DFT results

## Nb<sub>2</sub>VMn<sub>5</sub>B<sub>2</sub> (P4/mbm, No. 127)
DFT (r2SCAN) results
mean Bader charge (Nb): 1.05 e
mean Bader charge (V): 0.64 e
mean Bader charge (Mn): -0.10 e
mean Bader charge (B): -1.13 e

## LiGe<sub>2</sub>N<sub>3</sub> (Cmc2<sub>1</sub>, No. 36)
DFT (r2SCAN) results
mean Bader charge (Li): 0.88 e
mean Bader charge (Ge): 2.11 e
mean Bader charge (N): -1.70 e

## Li2Ni3GaO8 (C2/m)
r2SCAN+U results
mean Bader charge (Li): 0.90 e
mean Bader charge (Ni): 1.52 e
mean Bader charge (Ga): 1.98 e
mean Bader charge (O): -1.04 e

## Mg4MnS5 (C2/m)
DFT (r2SCAN) results
mean Bader charge (Mg): 1.71 e
mean Bader charge (Mn): 1.30 e
mean Bader charge (S): -1.63 e

## Pt12ZnSb3 (P4/mmm)
DFT (r2SCAN) results
mean Bader charge (Pt): -0.33 e
mean Bader charge (Zn): 0.78 e
mean Bader charge (Sb): 1.08 e

## Mg<sub>5</sub>ZrZn<sub>6</sub> (Cmmm, No. 65)
DFT (r2SCAN) results
mean Bader charge (Mg): 1.54 e
mean Bader charge (Zr): 1.12 e
mean Bader charge (Zn): -1.47 e

## Na<sub>3</sub>Ag<sub>2</sub>HP<sub>4</sub>O<sub>14</sub> (P-1, No. 2)
DFT (r2SCAN) results
mean Bader charge (Na): 0.90 e
mean Bader charge (Ag): 1.11 e
mean Bader charge (H): 0.67 e
mean Bader charge (P): 3.86 e
mean Bader charge (O): -1.50 e

## V<sub>5</sub>Mo<sub>2</sub>Cr<sub>2</sub> (P-1, No. 2)
DFT (r2SCAN) results
mean Bader charge (V): 0.33 e
mean Bader charge (Mo): -0.60 e
mean Bader charge (Cr): -0.24 e